Calculated properties

* Bi3SbTe6 [Cm, #8]: PET-OMAD-S+D3(BJ) (machine-learned potential) average volume per atom 31 Å^3/atom
* LaB12Pb [P4/mmm, #123], V_B^{×} defect (site 1 of 3), 28-site supercell, all Δμ = 0 relative to the elemental phases: DFT-PBE (remark: doubtful: it includes the strain energy of another functional's geometry) formation energy 3.3 eV
* PtCdInZn [P4mm]: DFT-PBE N(E) within ~0.4 eV of EF 0.260 states/eV per atom
* Al2PSb [P3m1, #156]: HSE06@PBE calculated bandgap 0.9 eV
* AlIn2P2As(100) slab [Imm2, #44], 8.3 Å thick film: DFT (r2SCAN) calculated direct gap Eg,dir 1.827 eV
* Yb2SO [P4/mmm, #123]: revTPSS ΔE_mix vs. Fm-3m YbO and Fm-3m YbS 357.2 meV per atom
* GaIn2P3(100) slab [I-4m2, #119], 8.1 Å thick film: PET-OMat-S (machine-learned potential) surface energy per unit area 0.6 J/m^2
* Ga4SbAs3 [P3m1], Ge substituting for Ga (site 3 of 4), 1 in 16: DFT (LDA) (remark: doubtful) net spin magnetisation per cell 0.001 μ_B, maximum spin magnetic moment on a single atom 0.000 μ_B
* AlGa2N3 [P6_3mc, #186], V_Ga^{×} defect (site 2 of 2), supercell size: 48 atoms: DFT-PBEsol net spin magnetisation per cell 1 μ_B, maximum spin magnetic moment on a single atom 0.424 μ_B
* Al2PAs(11-20) slab [R3m, #160], 17.8 Å thick film: DFT-PBEsol mean nearest-neighbour (NN) spacing 2.381 Å, film thickness (nucleus to nucleus) 16.45 Å, min. internuclear distance 2.323 Å
* GaIn3PSb3 [Amm2, #38], V_P^{×} defect, supercell size: 32 atoms: DFT (r2SCAN) average outward relaxation of the first-neighbor shell around the defect -0.242 Å, maximum displacement of a host atom from its unrelaxed position 0.518 Å
* CdMgI4 [C2/m, #12]: PBE+D3(BJ) E_f -1.1 eV per atom